DFT results

PBEsol+D3 predicts that Al3 Ca1 Ge1 (P1) has a density of states within about 0.4 eV of the Fermi energy of 0.418 states/eV per atom.

HSE03 gives neutral antisite copper on the niobium sublattice (Cu$_\text{Nb}$) in Cu1 Nb1 Pd6 (P4/mmm) (32-atom host supercell) a density of states within about 0.4 eV of the Fermi energy of 0.673 states/eV per atom.

r²SCAN predicts that Sc4 Y1 (I4/mmm) has a density of states within about 0.4 eV of the Fermi energy of 1.784 states/eV per atom.

r²SCAN gives a gold atom occupying a silver lattice site (Au$_\text{Ag}$) in Ag2 Sc1 Sr1 (P4/mmm) (1-in-16 replacement) a density of states within about 0.4 eV of the Fermi energy of 0.759 states/eV per atom.

r²SCAN predicts that Mn substituting for Ni in Ni2B (I4/mcm) (1 in 16) has a density of states within about 0.4 eV of the Fermi energy of 0.577 states/eV per atom, a spin polarisation in the vicinity of the Fermi level of -5.23 %, a total spin magnetic moment of the cell of 4.325 μ_B and a largest atomic spin magnetic moment of 3.278 μ_B.

optB86b-vdW predicts that a cadmium atom occupying an aluminum lattice site (Cd$_\text{Al}$) (next to 6 Al and 8 Ni) in Al4 Cu1 Ni2 Pt1 (P4mm) (1-in-16 replacement) has a density of states within about 0.4 eV of the Fermi energy of 0.355 states/eV per atom.

r²SCAN gives a neutral Ag vacancy in La3Pt7Ag2 (C2/m) (36-atom cell) a density of states within about 0.4 eV of the Fermi energy of 0.505 states/eV per atom.

r²SCAN gives a neutral palladium-site vacancy (V$_\text{Pd}$) in As3 Pd2 Sr3 (P2$_1$/m) (32-atom host supercell) a density of states within about 0.4 eV of the Fermi energy of 0.344 states/eV per atom.

HSE12s gives a magnesium atom occupying an indium lattice site (Mg$_\text{In}$) in Al1 In1 Zn1 Zr1 (Pmmm) (1-in-8 replacement) a density of states within about 0.4 eV of the Fermi energy of 0.240 states/eV per atom.

OFR2 predicts that Sr4Pd5Zn3 (P-6m2) has a density of states within about 0.4 eV of the Fermi energy of 0.386 states/eV per atom.

HSE predicts that Li substituting for Al (site 2 of 2) in D022 VAl3 (I4/mmm) (1 in 27) (remark: doubtful: the average over energy may be far from the value at the Fermi level itself, and can even change the other way) has a density of states within about 0.4 eV of the Fermi energy of 0.296 states/eV per atom.

r²SCAN gives a neutral nickel-site vacancy (V$_\text{Ni}$) (site 2 of 2) in Ni3 O4 (Cmmm) (28-atom host supercell) a density of states within about 0.4 eV of the Fermi energy of 0.250 states/eV per atom, a spin polarisation in the vicinity of the Fermi level of 73.80 %, a total spin magnetic moment of the cell of 12 μ_B and a largest atomic spin magnetic moment of 1.548 μ_B.

r²SCAN gives a carbon atom occupying an oxygen lattice site (C$_\text{O}$) in Ge3 La2 O2 Sc4 (I4/mmm) (1-in-6 replacement) a density of states within about 0.4 eV of the Fermi energy of 0.514 states/eV per atom.

DFT-LDA gives an indium atom occupying a germanium lattice site (In$_\text{Ge}$) in Cu2 Ge1 S2 Te2 Zn1 (Fmm2) (1-in-4 replacement) a density of states within about 0.4 eV of the Fermi energy of 0.202 states/eV per atom.

N12-SX predicts that a tellurium atom occupying a phosphorus lattice site (Te$_\text{P}$) in Hf1 P2 Sc2 (P4/mbm) (1-in-16 replacement) has a density of states within about 0.4 eV of the Fermi energy of 0.514 states/eV per atom.

r2SCAN+D3(BJ) gives Al1 C2 Si1 Ti4 (P$\bar{6}$m2) a density of states within about 0.4 eV of the Fermi energy of 0.373 states/eV per atom.